DFT results

According to HISS, a neutral vacant Te site (Va_Te) (site 2 of 2) in Hg4SeTe3 (Pmn21) (32-atom supercell) has a calculated widest gap near the Fermi level of 0.852 eV and a calculated gap between filled and empty levels of 0.852 eV.

At the HSE06 hybrid DFT level, Y2OS2 (P21/c) shows a calculated widest gap near the Fermi level of 3.612 eV and a calculated gap between filled and empty levels of 3.612 eV.

According to BEEF-vdW, substitutional Fe on the Sn site (Fe_Sn) in SnS2 (tin disulfide) (Fd-3m) (Fe doping level: 6.25%) (remark: doubtful) has a calculated widest gap near the Fermi level of 0.503 eV. In the lab, undoped SnS2 (P-3m1) shows a band gap of 2.28 eV (single crystal, 300 K, indirect, XPS and IPES).

At the r2SCAN meta-GGA level, a neutral interstitial He atom (He_i) in CsLiZrF6 (cesium lithium zirconium fluoride) (P312) (27-atom supercell) shows a calculated widest gap near the Fermi level of 7.583 eV and a calculated gap between filled and empty levels of 7.583 eV.

At the HSE06 hybrid DFT level, a neutral vacant In site (Va_In) (site 2 of 2) in In3GaAl2Sb6 (indium gallium aluminum antimonide) (P2) (24-atom supercell) shows a calculated widest gap near the Fermi level of 0.582 eV and a calculated gap between filled and empty levels of 0.000 eV.

According to HSE06 hybrid DFT, substitutional Sb on the Pb site (Sb_Pb) (next to 5 S and 1 Se) in Pb4S3Se (Fmm2) (1/16 substitution) has a calculated widest gap near the Fermi level of 0.851 eV and a calculated gap between filled and empty levels of 0.000 eV.

According to HSE06 hybrid DFT, ZnN4H8Cl2 (C2/m) has a calculated widest gap near the Fermi level of 6.239 eV and a calculated gap between filled and empty levels of 6.239 eV.

At the HISS level, Sr2ScBiO6 (strontium scandium bismuth oxide) (P21/c) shows a calculated widest gap near the Fermi level of 4.919 eV and a calculated gap between filled and empty levels of 4.919 eV.

According to HSE06 hybrid DFT, P substituting for Ga in AgGaTe2 (I-42d) (1 in 8) has a calculated widest gap near the Fermi level of 0.925 eV and a calculated gap between filled and empty levels of 0.925 eV. As measured, undoped AgGaTe2 (chalcopyrite, I-42d) has a band gap of 1.32 eV (298 K, direct).

At the LC-ωPBE level, substitutional Sn on the Nb site (Sn_Nb) (site 1 of 2) in Ta3Nb2V2N7 (tantalum niobium vanadium nitride) (P3m1) (Sn doping level: 12.5%) (remark: doubtful) shows a calculated widest gap near the Fermi level of 0.310 eV, a calculated gap between filled and empty levels of 0.000 eV, a net spin moment of the cell of 0.000 μB and a largest spin moment on one atom of 0.001 μB.

At the HSE06 hybrid DFT level, a neutral vacant Ge site (Va_Ge) (site 1 of 4) in SnGe4S2Se3 (R3m) (40-atom supercell) shows a calculated widest gap near the Fermi level of 0.233 eV and a calculated gap between filled and empty levels of 0.000 eV.

At the DD-r2SCANH level, CsAcS2 (cesium actinium sulfide) (R-3m) shows a calculated widest gap near the Fermi level of 4.521 eV and a calculated gap between filled and empty levels of 4.521 eV.

At the LAK level, a neutral vacant Hf site (Va_Hf) in Hf2ZrTiO8 (hafnium zirconium titanium oxide) (P-42m) (24-atom supercell) shows a calculated widest gap near the Fermi level of 2.976 eV and a calculated gap between filled and empty levels of 0.000 eV.

At the DFT-LDA level, substitutional Zn on the Al site (Zn_Al) (site 3 of 3) in InAl3PAs3 (Pmm2) (1/12 substitution) shows a calculated widest gap near the Fermi level of 1.173 eV and a calculated gap between filled and empty levels of 0.000 eV.

According to HSE06 hybrid DFT, a neutral Na-on-Sr antisite (Na_Sr) in NaSr2RuO6 (sodium strontium ruthenium oxide) (P21/c) (40-atom supercell) (remark: doubtful) has a calculated widest gap near the Fermi level of 0.498 eV.

According to HSE06 hybrid DFT, a neutral Ba vacancy in BaNpP2O8 (C2/c) (48-atom cell) has a calculated widest gap near the Fermi level of 1.004 eV, a calculated gap between filled and empty levels of 1.004 eV, a net spin moment of the cell of 10 μB and a largest spin moment on one atom of 2.585 μB.